r2SCAN, with a core hole predicts that ZrO(SO4) (zirconium oxysulfate) in C2/c (element: O) has a mean O 1s core-level binding energy from core-hole calculations of 530.11 eV and a range of O 1s core-level binding energies across sites of 3.41 eV.
DFT-r2SCAN gives CeNbO4 in C2/c a K0 of 117 GPa.
r2SCAN+U gives CaCo2O4 in P2/m a formation energy from the elements of -1.80 eV/atom.
DFT-r2SCAN predicts that PdTiSi in Pnma has a volumetric mass density of 6.87 g/cc, an energy above the lowest-energy combination of other phases of -92 meV atom⁻¹, a cohesive energy of 5.35 eV/atom and a D(EF) of 0.13 per eV per atom.